Simulation summary

r2SCAN predicts that Rb4SnP2 (R-3m) has a crystal density of 2.994 g/cm^3, a mean NN distance of 3.068 angstrom, an a-axis length of 6.040 angstrom, a unit-cell parameter c of 27.52 angstrom and a ⟨d⟩ from the Sn site to its 2 NNs of 2.487 angstrom.

r2SCAN gives intermetallic ScZrRuRh (F-43m) a crystal density of 8.335 g/cm^3, a mean NN distance of 2.802 angstrom, an a-axis length of 6.472 angstrom and a ⟨d⟩ from the Rh site to its 8 NNs of 2.802 angstrom.

r2SCAN gives L11-ordered AuCu a crystal density of 14.57 g/cm^3, a mean NN distance of 2.670 angstrom, an a-axis length of 2.857 angstrom and a ⟨d⟩ from the Au site to its 12 NNs of 2.764 angstrom. In the lab, AuCu (tetra-auricupride, P4/mmm) shows a density of 15.03 g/cm³.

r2SCAN gives La2Pd2O3N (Fmmm) a crystal density of 7.998 g/cm^3, a mean NN distance of 2.204 angstrom, an a-axis length of 6.744 angstrom, a cell length b of 8.224 angstrom, a unit-cell parameter c of 8.274 angstrom and a ⟨d⟩ from the Pd site to its 4 NNs of 2.062 angstrom.

r2SCAN gives Cs2AgTlCl2F4 (I4/mmm) a crystal density of 5.134 g/cm^3, a mean NN distance of 2.506 angstrom, an a-axis length of 6.793 angstrom, a unit-cell parameter c of 10.16 angstrom, a mean bond length at the F site for 2-fold coordination of 2.402 angstrom and a mean bond length at the Cl site for 2-fold coordination of 2.541 angstrom.

PBEsol gives Zr4P3N (Pm-3m) a crystal density of 5.918 g/cm^3, a mean NN distance of 2.548 angstrom, an a-axis length of 5.097 angstrom, a mean bond length at the P site for 6-fold coordination of 2.548 angstrom and a mean bond length at the N site for 6-fold coordination of 2.548 angstrom.

r2SCAN gives intermetallic VPd7 (Fm-3m) a crystal density of 11.14 g/cm^3, a mean NN distance of 2.758 angstrom, an a-axis length of 7.800 angstrom and a ⟨d⟩ from the Pd site to its 12 NNs of 2.758 angstrom.

r2SCAN gives Ba2LuAsO6 (Fm-3m) a crystal density of 7.660 g/cm^3, a mean NN distance of 2.102 angstrom, an a-axis length of 8.134 angstrom and a ⟨d⟩ from the As site to its 6 NNs of 1.865 angstrom.

r2SCAN gives Cd3Hg3Se2Te2S2 (Cm) a crystal density of 6.559 g/cm^3, a mean NN distance of 2.632 angstrom, an a-axis length of 16.22 angstrom, a cell length b of 4.405 angstrom, a unit-cell parameter c of 10.42 angstrom and a β angle of the conventional unit cell of 105.7 °.

HSE06+D3 gives RhAlBr6 (C2) a crystal density of 4.617 g/cm^3, a mean NN distance of 2.476 angstrom, an a-axis length of 6.326 angstrom, a cell length b of 10.95 angstrom, a unit-cell parameter c of 6.633 angstrom and a β angle of the conventional unit cell of 107.5 °.

r2SCAN gives In3AlP2Sb2 (Pmm2) a crystal density of 4.896 g/cm^3, a mean NN distance of 2.615 angstrom, an a-axis length of 4.314 angstrom, a cell length b of 4.349 angstrom, a unit-cell parameter c of 12.24 angstrom and a ⟨d⟩ from the P site to its 4 NNs of 2.564 angstrom.

r2SCAN gives ordered In0.25Ga0.5Al0.25Sb0.25P0.75 (Pm) a crystal density of 4.364 g/cm^3, a mean NN distance of 2.420 angstrom, an a-axis length of 6.638 angstrom, a cell length b of 4.041 angstrom, a unit-cell parameter c of 7.036 angstrom and a β angle of the conventional unit cell of 90.04 °.

r2SCAN gives ordered In0.25Ga0.5Al0.25Sb (C2/m) a crystal density of 6.390 g/cm^3, a mean NN distance of 2.890 angstrom, an a-axis length of 15.55 angstrom, a cell length b of 4.078 angstrom, a unit-cell parameter c of 7.053 angstrom and a β angle of the conventional unit cell of 116.8 °.

HSE06 predicts that Pb2MgS2Se (P-3m1) has a crystal density of 6.607 g/cm^3, a mean NN distance of 2.855 angstrom, an a-axis length of 4.068 angstrom, a unit-cell parameter c of 10.20 angstrom and a ⟨d⟩ from the Mg site to its 6 NNs of 2.716 angstrom.

r2SCAN gives intermetallic Zr6Cr3IrPt2 (Cmmm) a crystal density of 10.00 g/cm^3, a mean NN distance of 2.829 angstrom, an a-axis length of 4.678 angstrom, a cell length b of 14.02 angstrom, a unit-cell parameter c of 6.510 angstrom and a mean bond length at the Pt site for 14-fold coordination of 3.049 angstrom.

HSE06 gives BaSnSeTe (Pmm2) a crystal density of 5.115 g/cm^3, a mean NN distance of 3.045 angstrom, an a-axis length of 4.546 angstrom, a cell length b of 6.448 angstrom, a unit-cell parameter c of 5.124 angstrom and a ⟨d⟩ from the Ba site to its 6 NNs of 3.373 angstrom.